Computed values

When a two-dimensional crystal of vanadium telluride (VTe₂) is calculated with WC, the density of states N(E) averaged over approximately E_F ± 0.2 eV is 0.681 states/eV per atom, the DOS spin polarization near E_F is -20.20 % and the largest on-site spin moment is 0.534 μ_B. When niobium tantalum nitride (NbTaN₂) (space group P3̄m1) is calculated with PET-OMat-S (machine-learned potential), the formation energy per atom is -0.96 eV per atom. We ran PET-OMat-S (machine-learned potential) on ruthenium germanide (RuGe) (space group Pm3̄m) (-1.2% uniaxial deformation along [001]) (remark: without LO-TO splitting) and found that its highest-frequency Γ mode without LO–TO splitting is 162 cm^-1. We ran PET-MAD-S 1.6 (machine-learned potential) on hafnium molybdenum nitride (HfMoN₂) (space group P6̄m2) ((0001) plane strained biaxially by -1%) and found that its E_strained − E_unstrained is 4.171 meV/atom and its direction-averaged in-plane stress σ_ip (positive for tension) is -6.338 GPa.